First-principles data

bare monoclinic-phase ZrO₂ (1̄11) substrate, surface Zr atom (bonded to 6 O, and to Cl of the adsorbate; 1.3 Å below the adsorbate-free surface's top heavy atom; one of 3 alike) beside reacted SOCl2 (split into ClOS (on O and Zr) and Cl (on Zr)), surface coverage 0.75 nm⁻² by HSE06 ΔSCF on r2SCAN+rVV10 geometries (remark: its lab check passed, but had no case like this; its calibration, in a metal, may not carry over; other products may be lower; less sure for a transition metal in a compound) → Zr 3d5/2 binding energy (referenced to the vacuum level of the adsorbate-free surface, calibrated to one measured line) 186.82 eV
(101) surface of α-cristobalite SiO₂ bearing 2.4 trimethylsiloxy and 2.4 OH groups per square nanometer, Zr atom (in a molecule with no bond to the surface; bonded to 4 N) of intact adsorbed Zr(NEtMe)4, surface coverage 0.61 nm⁻² by PBEsol ΔSCF on r2SCAN+rVV10 geometries (remark: its lab check passed, but had no case like this; one of several forms of this termination; its calibration, in a metal, may not carry over; less sure for a transition metal in a compound) → Zr 3d5/2 binding energy (referenced to the vacuum level of the adsorbate-free surface, calibrated to one measured line) 184.24 eV